Simulation summary

Hg2MgSSe2 in Immm, no. 71 (in the unit cell of MgCd2SSe2) was studied in optB88-vdW, where its electronic DOS in a window of about ±0.2 eV centered on the Fermi energy equals 0.324 states/eV per atom.
Ga4V2Zn in I4/mmm, no. 139 was studied in r²SCAN, where its electronic DOS in a window of about ±0.2 eV centered on the Fermi energy equals 0.428 states/eV per atom.
ScBa2O3 in Immm, no. 71 was studied in rev-vdW-DF2, where its electronic DOS in a window of about ±0.2 eV centered on the Fermi energy equals 0.129 states/eV per atom.
CdAuBaGe2 in I-4m2, no. 119 was studied in BLYP, where its electronic DOS in a window of about ±0.2 eV centered on the Fermi energy equals 0.284 states/eV per atom.
AlNi2 in Cmc21, no. 36 (P = 10 GPa) was studied in HSE06, where its electronic DOS in a window of about ±0.2 eV centered on the Fermi energy equals 0.393 states/eV per atom.
Within MS2, AuMoNbTa in F-43m, no. 216 is found to have an electronic DOS in a window of about ±0.2 eV centered on the Fermi energy of 0.791 states/eV per atom and an average Fermi velocity of 3.870 10⁵ m/s.
NbPS in Immm was studied in BEEF-vdW, where its electronic DOS in a window of about ±0.2 eV centered on the Fermi energy equals 0.614 states/eV per atom.
Within TM, AuPtLa2 in P4/mmm, no. 123 (remark: doubtful) is found to have an electronic DOS in a window of about ±0.2 eV centered on the Fermi energy of 0.980 states/eV per atom and an average Fermi velocity of 4.277 10⁵ m/s.